{"formula": "a-InGaZnO (In:Ga:Zn = 10:1:1)", "case": "In atom (bonded to 5 O; 3.25 Å from the defect) at an O vacancy holding one H (charge -1; as H on metal; the missing O was bonded to 3 In and 1 Zn; nearest metals In at 2.1 Å, In at 2.1 Å, Zn at 2.2 Å, In at 2.6 Å and Zn at 3.7 Å)", "xc": "HSE06 on r2SCAN geometries", "remark": "such values missed their lab check, which had only other elements; a learned potential made the glass; it may ionize in a larger cell; metals trap two of the electrons, and in HSE06 such forms are almost never as stable as charge +1; the sign means little, as η is near 1", "C_Q(¹¹⁵In) [MHz]": 198}
{"formula": "a-In-Zn-O (cation ratio In:Zn = 1:3)", "case": "In atom (bonded to 5 O and 1 H; to 6 O without the defect; 2.07 Å from the defect) at an O vacancy holding one H (charge -1; as H on metal; the missing O was bonded to 2 In and 2 Zn; nearest metals Zn at 1.9 Å, In at 1.9 Å, Zn at 2.1 Å, In at 2.4 Å and Zn at 2.7 Å)", "xc": "HSE06 on r2SCAN geometries", "remark": "such values missed their lab check, which had only other elements; a learned potential made the glass; it may ionize in a larger cell; metals trap two of the electrons, and in HSE06 such forms are almost never as stable as charge +1", "C_Q(¹¹⁵In) [MHz]": 157}
{"formula": "a-In-Zn-O (cation ratio In:Zn = 1:2)", "case": "In atom (bonded to 5 O; to 6 O without the defect; 2.23 Å from the defect) at an O vacancy (charge +2; the missing O was bonded to 2 In and 2 Zn; nearest metals Zn at 1.7 Å, In at 2.2 Å, In at 2.3 Å, Zn at 2.9 Å and Zn at 3.2 Å)", "xc": "r²SCAN", "remark": "such values missed their lab check, which had only other elements; a learned potential made the glass", "C_Q(¹¹⁵In) [MHz]": 218, "EFG asymmetry parameter η": 0.30}
{"formula": "a-InGaZnO (In:Ga:Zn = 2:1:1)", "case": "In atom (bonded to 5 O and 1 H; to 6 O without the defect; 2.14 Å from the defect) at an O vacancy holding one H (charge +1; as H on metal; the missing O was bonded to 1 In and 2 Ga; nearest metals Ga at 1.7 Å, Ga at 2.2 Å, In at 2.3 Å, In at 3.0 Å and Zn at 3.4 Å)", "xc": "LAK on r2SCAN geometries", "remark": "such values missed their lab check, which had only other elements; a learned potential made the glass", "C_Q(¹¹⁵In) [MHz]": -212}